First-principles data

A top Si atom (originally bonded to 4 O) carrying 3 OCH3 (the surface has 3 H on its O atoms) on a-SiO2 with 1.4 free OH/nm² (periodic surface cell, 1.45 nm² in area) was studied in r²SCAN+rVV10 (remark: a state may be metastable; another bridge of the slab opens too; one patch of a glass that a learned potential made; the site is in a strained three-membered ring; the surface is metastable, as it has a lower form), where its Bader charge of the Si atom equals 3.34 e, its total Bader charge of the ligands equals -2.46 e, its outward displacement of the Si atom equals 1.89 Å, its length of the Si atom's shortest bond to the surface equals 1.62 Å and its number of the Si atom's remaining bonds to the surface equals 1.